crystal, system, method, remark, result
"In-Ga-Zn oxide (amorphous, 5:1:6 metal atomic ratio)", "O atom (bonded to 1 In and 3 Zn; 2.82 Å from the defect) at two interstitial H from a split H2 (charge 0; as one H on metal and a hydroxyl; the metals nearest to either H are Zn at 1.7 Å, Zn at 1.8 Å, In at 2.7 Å, Zn at 2.7 Å and Zn at 2.7 Å)", r2SCAN, such values missed their lab check; a learned potential made the glass, C_Q (e²qQ/h) of ¹⁷O -2.26 MHz; asymmetry parameter η of the electric field gradient tensor 0.51
amorphous In-Ga-Zn oxide (In:Ga:Zn = 1:4:1), "O atom (bonded to 1 In, 1 Ga and 1 Zn at 1.82 to 2.11 Å), defect-free, quenched sample 5", HSE06 on r2SCAN geometries, such values missed their lab check; a learned potential made the glass, C_Q (e²qQ/h) of ¹⁷O 5.51 MHz
amorphous form of In₂O₃, "O atom (bonded to 4 In at 2.08 to 2.29 Å) (the lower in coupling of 2 such), defect-free, melt-quenched sample 6", r2SCAN, such values missed their lab check; a learned potential made the glass, C_Q (e²qQ/h) of ¹⁷O -2.30 MHz; asymmetry parameter η of the electric field gradient tensor 0.78
amorphous ternary oxide containing indium and zinc in a mole ratio of 1 to 3, "O atom (bonded to 1 In and 2 Zn; to 1 In and 3 Zn without the defect; 3.00 Å from the defect) at an O vacancy holding two H (charge +2; as one H on metal and a hydroxyl; the missing O was bonded to 1 In and 3 Zn; nearest metals In at 1.9 Å, Zn at 2.2 Å, Zn at 2.2 Å, Zn at 2.3 Å and In at 3.3 Å)", LAK on r2SCAN geometries, such values missed their lab check; a learned potential made the glass, C_Q (e²qQ/h) of ¹⁷O 4.16 MHz
"In-Ga-Zn oxide (amorphous, 2:3:1 metal atomic ratio)", "O atom (bonded to 1 In, 1 Ga and 1 Zn at 1.87 to 2.14 Å), defect-free, melt-quenched sample 7", r2SCAN, such values missed their lab check; a learned potential made the glass, C_Q (e²qQ/h) of ¹⁷O -4.42 MHz; asymmetry parameter η of the electric field gradient tensor 0.73
amorphous In-Ga oxide (In:Ga = 1:2), "O atom (bonded to 3 Ga; 3.91 Å from the defect) at an O vacancy with one H 2.3 Å away (charge -1; as H on metal; the missing O was bonded to 1 In and 3 Ga; the metals nearest to the vacant site are Ga at 1.6 Å, Ga at 1.7 Å, Ga at 2.3 Å, In at 2.7 Å and Ga at 3.3 Å)", r2SCAN, "such values missed their lab check; a learned potential made the glass; metals trap two of the electrons, and in HSE06 such forms are almost never as stable as charge +1", C_Q (e²qQ/h) of ¹⁷O 5.59 MHz; asymmetry parameter η of the electric field gradient tensor 0.53
amorphous In-Ga oxide (In:Ga = 1:1), "O atom (bonded to 2 In and 1 Ga; 2.74 Å from the defect) at an O vacancy (charge +2; the missing O was bonded to 1 In and 2 Ga; nearest metals Ga at 1.8 Å, Ga at 2.3 Å, In at 2.5 Å, In at 3.1 Å and In at 3.4 Å)", r2SCAN, such values missed their lab check; a learned potential made the glass, C_Q (e²qQ/h) of ¹⁷O 4.94 MHz; asymmetry parameter η of the electric field gradient tensor 0.26
"In-Ga-Zn oxide (amorphous, 3:2:1 metal atomic ratio)", "O atom (bonded to 2 In and 1 Ga; 2.92 Å from the defect) at interstitial H (charge -1; as a hydroxyl; nearest metals Ga at 2.4 Å, Ga at 2.5 Å, In at 2.6 Å, In at 2.9 Å and Ga at 3.3 Å)", LAK on r2SCAN geometries, "such values missed their lab check; a learned potential made the glass; metals trap two of the electrons, and in HSE06 such forms are almost never as stable as charge +1", C_Q (e²qQ/h) of ¹⁷O 5.20 MHz
amorphous In-Ga-Zn oxide (In:Ga:Zn = 10:1:1), "O atom (bonded to 3 In; to 4 In without the defect; 3.11 Å from the defect) at interstitial H (charge +1; as a hydroxyl; nearest metals In at 2.7 Å, In at 2.7 Å, In at 2.9 Å, Zn at 3.1 Å and In at 3.1 Å)", LAK on r2SCAN geometries, such values missed their lab check; a learned potential made the glass, C_Q (e²qQ/h) of ¹⁷O 3.63 MHz
"In-Ga-Zn oxide (amorphous, 1:3:6 metal atomic ratio)", "O atom (of a hydroxyl; neighbours Zn at 1.96 Å (which has 4 O), Zn at 2.01 Å (4 O); H at 0.969 Å; 0.97 Å from the defect) at interstitial H (charge -1; as a hydroxyl; nearest metals Ga at 2.3 Å, Zn at 2.3 Å, Zn at 2.6 Å, Zn at 2.7 Å and Zn at 2.8 Å)", LAK on r2SCAN geometries, "such values missed their lab check; a learned potential made the glass; metals trap two of the electrons, and in HSE06 such forms are almost never as stable as charge +1", C_Q (e²qQ/h) of ¹⁷O -6.29 MHz; asymmetry parameter η of the electric field gradient tensor 0.42
"In-Ga-Zn oxide (amorphous, 4:1:1 metal atomic ratio)", "O atom (bonded to 3 In at 2.08 to 2.33 Å), defect-free, melt-quenched sample 7", HSE06 on r2SCAN geometries, such values missed their lab check; a learned potential made the glass, C_Q (e²qQ/h) of ¹⁷O -2.69 MHz
amorphous ternary oxide containing indium and zinc in a mole ratio of 2 to 1, "O atom (bonded to 3 In and 1 Zn; 3.72 Å from the defect) at an O vacancy with one H 2.8 Å away (charge -1; as H on metal; the missing O was bonded to 3 In; the metals nearest to the vacant site are In at 1.4 Å, Zn at 2.0 Å, Zn at 2.4 Å, In at 2.5 Å and Zn at 3.2 Å)", r2SCAN, "such values missed their lab check; a learned potential made the glass; the structure isn't a minimum in HSE06; it may ionize in a larger cell; metals trap two of the electrons, and in HSE06 such forms are almost never as stable as charge +1", C_Q (e²qQ/h) of ¹⁷O -2.25 MHz; asymmetry parameter η of the electric field gradient tensor 0.70
amorphous form of Ga₂O₃, "O atom (bonded to 3 Ga; 3.57 Å from the defect) at an O vacancy holding one H (charge -1; as H on metal; the missing O was bonded to 3 Ga; nearest metals Ga at 2.0 Å, Ga at 2.0 Å, Ga at 2.6 Å, Ga at 2.7 Å and Ga at 3.0 Å)", r2SCAN, such values missed their lab check; a learned potential made the glass; metals trap two of the electrons, C_Q (e²qQ/h) of ¹⁷O 5.23 MHz; asymmetry parameter η of the electric field gradient tensor 0.15
amorphous ternary oxide containing indium and gallium in a mole ratio of 3 to 1, "O atom (bonded to 3 In and 1 Ga; 3.48 Å from the defect) at an O vacancy (charge 0; the missing O was bonded to 3 In; nearest metals In at 1.6 Å, In at 1.8 Å, In at 2.3 Å, Ga at 3.6 Å and In at 3.8 Å)", LAK on r2SCAN geometries, such values missed their lab check; a learned potential made the glass, C_Q (e²qQ/h) of ¹⁷O 2.63 MHz
amorphous ternary oxide containing indium and zinc in a mole ratio of 1 to 2, "O atom (bonded to 1 In and 3 Zn at 1.95 to 2.21 Å), defect-free, melt-quenched sample 5", HSE06 on r2SCAN geometries, such values missed their lab check; a learned potential made the glass, C_Q (e²qQ/h) of ¹⁷O -1.87 MHz
"In-Ga-Zn oxide (amorphous, 3:1:2 metal atomic ratio)", "O atom (bonded to 3 In and 1 Zn; 2.02 Å from the defect) at interstitial H (charge -1; as a hydroxyl; nearest metals Ga at 2.3 Å, In at 2.6 Å, In at 2.8 Å, In at 2.8 Å and Ga at 3.0 Å)", HSE06 on r2SCAN geometries, "such values missed their lab check; a learned potential made the glass; it may ionize in a larger cell; metals trap two of the electrons, and in HSE06 such forms are almost never as stable as charge +1", C_Q (e²qQ/h) of ¹⁷O 3.76 MHz
"In-Ga-Zn oxide (amorphous, 3:1:1 metal atomic ratio)", "O atom (bonded to 3 In; 2.83 Å from the defect) at an O vacancy with one H 2.7 Å away (charge -1; as H on metal; the missing O was bonded to 2 In and 1 Ga; the metals nearest to the vacant site are In at 1.5 Å, Ga at 1.7 Å, In at 2.9 Å, Zn at 3.2 Å and In at 3.3 Å)", r2SCAN, "such values missed their lab check; a learned potential made the glass; metals trap two of the electrons, and in HSE06 such forms are almost never as stable as charge +1; includes a lasting rearrangement of the glass", C_Q (e²qQ/h) of ¹⁷O 3.44 MHz; asymmetry parameter η of the electric field gradient tensor 0.46
"In-Ga-Zn oxide (amorphous, 1:1:4 metal atomic ratio)", "O atom (neighbours Ga at 1.85 Å (which has 4 O), Zn at 1.97 Å (3 O), In at 2.10 Å (5 O); 2.73 Å from the defect) at an O vacancy holding one H (charge +1; as H on metal; the missing O was bonded to 1 In and 2 Zn; nearest metals Zn at 1.7 Å, Zn at 1.7 Å, Zn at 2.8 Å, In at 3.0 Å and In at 3.3 Å)", r2SCAN, such values missed their lab check; a learned potential made the glass; includes a lasting rearrangement of the glass, C_Q (e²qQ/h) of ¹⁷O 4.26 MHz; asymmetry parameter η of the electric field gradient tensor 0.81
amorphous ternary oxide containing indium and zinc in a mole ratio of 1 to 5, "O atom (neighbours Zn at 1.90 Å (which has 4 O), Zn at 1.95 Å (4 O), In at 2.06 Å (5 O); 2.81 Å from the defect) at an O vacancy holding two H (charge 0; as two H on metals; the missing O was bonded to 4 Zn; nearest metals Zn at 1.9 Å, Zn at 1.9 Å, Zn at 2.3 Å, Zn at 2.4 Å and Zn at 3.1 Å)", HSE06 on r2SCAN geometries, such values missed their lab check; a learned potential made the glass, C_Q (e²qQ/h) of ¹⁷O 2.41 MHz; asymmetry parameter η of the electric field gradient tensor 0.78
amorphous InGaZnO4 (cooled at 3 K/ps), "O atom (bonded to 1 In, 1 Ga and 1 Zn; 3.29 Å from the defect) at an O vacancy (charge 0; the missing O was bonded to 1 In, 1 Ga and 1 Zn; nearest metals Ga at 1.6 Å, Zn at 1.6 Å, In at 1.9 Å, Ga at 3.5 Å and Ga at 3.6 Å)", r2SCAN, such values missed their lab check; a learned potential made the glass, C_Q (e²qQ/h) of ¹⁷O 5.02 MHz; asymmetry parameter η of the electric field gradient tensor 0.89
amorphous ternary oxide containing gallium and zinc in a mole ratio of 1 to 1, "O atom (bonded to 1 Ga and 2 Zn; 1.83 Å from the defect) at interstitial H (charge +1; as a hydroxyl; nearest metals Ga at 2.4 Å, Zn at 2.5 Å, Ga at 2.6 Å, Zn at 3.1 Å and Zn at 3.1 Å)", LAK on r2SCAN geometries, "such values missed their lab check; a learned potential made the glass; includes a lasting rearrangement of the glass; the sign means little, as η is near 1", C_Q (e²qQ/h) of ¹⁷O -3.61 MHz
amorphous In-Ga oxide (In:Ga = 1:5), "O atom (bonded to 1 In and 2 Ga; 4.00 Å from the defect) at an O vacancy (charge +2; the missing O was bonded to 4 Ga; nearest metals Ga at 2.2 Å, Ga at 2.3 Å, Ga at 3.1 Å, Ga at 3.1 Å and Ga at 3.1 Å)", HSE06 on r2SCAN geometries, such values missed their lab check; a learned potential made the glass; includes a lasting rearrangement of the glass, C_Q (e²qQ/h) of ¹⁷O 6.61 MHz
"In-Ga-Zn oxide (amorphous, 1:2:1 metal atomic ratio)", "O atom (bonded to 1 In, 1 Ga and 1 Zn; 2.90 Å from the defect) at an O vacancy (charge 0; the missing O was bonded to 1 In and 2 Ga; nearest metals Ga at 1.5 Å, Ga at 1.6 Å, In at 2.3 Å, Zn at 2.9 Å and Zn at 2.9 Å)", r2SCAN, such values missed their lab check; a learned potential made the glass, C_Q (e²qQ/h) of ¹⁷O 3.29 MHz; asymmetry parameter η of the electric field gradient tensor 0.15
amorphous ternary oxide containing indium and gallium in a mole ratio of 2 to 1, "O atom (bonded to 4 In; 3.07 Å from the defect) at interstitial H (charge -1; as H on metal; nearest metals In at 2.0 Å, In at 2.0 Å, Ga at 3.0 Å, Ga at 3.2 Å and In at 3.5 Å)", r2SCAN, such values missed their lab check; a learned potential made the glass; usually not the lowest form at this charge; includes a lasting rearrangement of the glass, C_Q (e²qQ/h) of ¹⁷O 1.98 MHz; asymmetry parameter η of the electric field gradient tensor 0.49